Simulation summary

Within transition-state theory on PBEsol with r²SCAN+rVV10's prefactor, a single Ti adatom on Au(111) under 1.5% of biaxial compression (remark: not checked against measurements; the adatom is metastable, as it's lower once it enters or rearranges the surface; the prefactor is assumed, and may be tenfold off) is found to have a Γ_ex per path for adatom exchange with a surface atom at 25 °C of 110000 s⁻¹, a Γ_ex per path for adatom exchange with a surface atom at 100 °C of 3.5e+06 s⁻¹, a Γ_ex per path for adatom exchange with a surface atom at 250 °C of 1.7e+08 s⁻¹ and a Γ_ex per path for adatom exchange with a surface atom at 400 °C of 1.5e+09 s⁻¹.
Within transition-state theory on r²SCAN+rVV10 with RPBE's prefactor, Al/Ni(100) (single adatom) (remark: this method missed its lab check on barriers; the prefactor is assumed, and may be tenfold off) is found to have a Γ_ex per path for adatom exchange with a surface atom at 25 °C of 3.2e-07 s⁻¹, a Γ_ex per path for adatom exchange with a surface atom at 100 °C of 0.0025 s⁻¹, a Γ_ex per path for adatom exchange with a surface atom at 250 °C of 67 s⁻¹ and a Γ_ex per path for adatom exchange with a surface atom at 400 °C of 19000 s⁻¹.
Within transition-state theory on RPBE with r²SCAN+rVV10's prefactor, a single titanium adatom on copper (110) subjected to 3% in-plane biaxial compression (remark: not checked against measurements; the adatom is metastable, as it's lower once it enters or rearranges the surface; the prefactor is assumed, and may be tenfold off) is found to have a Γ_ex per path for adatom exchange with a surface atom at 25 °C of 9.5e+10 s⁻¹.
a single Co adatom on Ta(110) with Mn in a quarter of its top layer was studied in transition-state theory on PBEsol (remark: not checked against measurements; the adatom is partly embedded, or the surface buckles under it; functionals disagree on its spin; the clean slab's structure differs between functionals; the added element's arrangement is assumed; the prefactor is assumed, and may be tenfold off), where its Γ_ex per path for adatom exchange with a surface atom at 25 °C equals 1.2e+08 s⁻¹, its Γ_ex per path for adatom exchange with a surface atom at 100 °C equals 1e+09 s⁻¹, its Γ_ex per path for adatom exchange with a surface atom at 250 °C equals 1.2e+10 s⁻¹ and its Γ_ex per path for adatom exchange with a surface atom at 400 °C equals 4.6e+10 s⁻¹.
Within transition-state theory on RPBE, a single Ir adatom on Al(111) under 3% of biaxial compression (remark: not checked against measurements; the prefactor is assumed, and may be tenfold off) is found to have a Γ_ex per path for adatom exchange with a surface atom at 25 °C of 18000 s⁻¹, a Γ_ex per path for adatom exchange with a surface atom at 100 °C of 1.2e+06 s⁻¹, a Γ_ex per path for adatom exchange with a surface atom at 250 °C of 1.5e+08 s⁻¹ and a Γ_ex per path for adatom exchange with a surface atom at 400 °C of 2.3e+09 s⁻¹.